{"compound": "LiSb2GaSe5", "space_group": "P3m1", "method": "PBE+D3(BJ)", "density of states within about 0.2 eV of the Fermi energy [states/eV per atom]": 0.213}
{"compound": "TaV2MoSe6", "space_group": "R3, No. 146", "method": "PBEsol", "remark": "doubtful", "density of states within about 0.2 eV of the Fermi energy [states/eV per atom]": 0.498, "largest atomic spin magnetic moment [Bohr magnetons]": 1.888}
{"compound": "K2FeCoSe4", "space_group": "C2, No. 5", "system": "+1.2% biaxial strain in the (001) plane", "method": "PBE", "density of states within about 0.2 eV of the Fermi energy [states/eV per atom]": 0.488, "degree of spin polarisation around EF [%]": 83.59, "largest atomic spin magnetic moment [Bohr magnetons]": 2.763, "E_strain [meV/atom]": 0.593, "⟨σ∥⟩ (tension positive) [GPa]": 0.343}
{"compound": "PdNiGeSi", "space_group": "Pm", "system": "+2.4% uniaxial strain along [100], other dimensions held", "method": "r²SCAN", "density of states within about 0.2 eV of the Fermi energy [states/eV per atom]": 0.297}
{"compound": "ZrNbMo2Si4", "space_group": "Pmmm, No. 47", "system": "on the lattice of ZrNbTi2Si4", "method": "LDA", "density of states within about 0.2 eV of the Fermi energy [states/eV per atom]": 0.708}
{"compound": "HfTaTiO6", "space_group": "Imm2, No. 44", "method": "r²SCAN", "remark": "doubtful: the run may have ended in a false, metastable or unconverged electronic or spin state", "density of states within about 0.2 eV of the Fermi energy [states/eV per atom]": 0.507}
{"compound": "TaWMo2", "space_group": "P2/m, No. 10", "system": "-1% biaxial strain in the (001) plane", "method": "PBE", "density of states within about 0.2 eV of the Fermi energy [states/eV per atom]": 0.425, "mean Fermi speed [10⁵ m/s]": 7.386, "E_strain [meV/atom]": 4.452, "⟨σ∥⟩ (tension positive) [GPa]": -4.143}
{"compound": "SnSi2Ge3", "space_group": "P3m1, No. 156", "system": "+1% biaxial strain in the (0001) plane", "method": "PBEsol", "density of states within about 0.2 eV of the Fermi energy [states/eV per atom]": 0.049, "E_strain [meV/atom]": 2.135, "⟨σ∥⟩ (tension positive) [GPa]": 1.475}
{"compound": "Nb4VN5", "space_group": "I4/mmm, No. 139", "method": "optB86b-vdW", "density of states within about 0.2 eV of the Fermi energy [states/eV per atom]": 0.556, "degree of spin polarisation around EF [%]": 16.80, "largest atomic spin magnetic moment [Bohr magnetons]": 1.006}
{"compound": "ThCr2Si2-type BaRh2As2", "space_group": "I4/mmm, No. 139", "method": "LDA", "density of states within about 0.2 eV of the Fermi energy [states/eV per atom]": 0.611}
{"compound": "1T-HfTe2", "method": "r²SCAN", "density of states within about 0.2 eV of the Fermi energy [states/eV per atom]": 0.156, "mean Fermi speed [10⁵ m/s]": 3.664}
{"compound": "FeCo2Sn3", "space_group": "Cmmm", "system": "+1% uniaxial strain along [100]", "method": "PBE", "density of states within about 0.2 eV of the Fermi energy [states/eV per atom]": 1.025, "degree of spin polarisation around EF [%]": -54.22, "largest atomic spin magnetic moment [Bohr magnetons]": 1.500}
{"compound": "NbMoS4", "space_group": "R3m, No. 160", "method": "GFN1-xTB (tight binding)", "density of states within about 0.2 eV of the Fermi energy [states/eV per atom]": 0.747, "GH [GPa]": 19.64, "VRH-averaged elastic modulus E [GPa]": 52.43, "C11 [GPa]": 132.2, "C12 [GPa]": 41.28, "C13 [GPa]": 12.92}
{"compound": "Sr2AgO4", "space_group": "I4/mmm, No. 139", "system": "+1.5% uniaxial strain along [100]", "method": "revTPSS", "remark": "doubtful", "density of states within about 0.2 eV of the Fermi energy [states/eV per atom]": 0.127}
{"compound": "C15 LaAl2", "expt.": "melting point 1697 K", "method": "r²SCAN", "density of states within about 0.2 eV of the Fermi energy [states/eV per atom]": 0.582, "melting point [K]": 1627}
{"compound": "Cu2ZnSnO4", "space_group": "P-3m1", "system": "-2.4% biaxial strain in the (0001) plane, other dimensions held", "method": "PBEsol", "remark": "doubtful", "density of states within about 0.2 eV of the Fermi energy [states/eV per atom]": 0.431}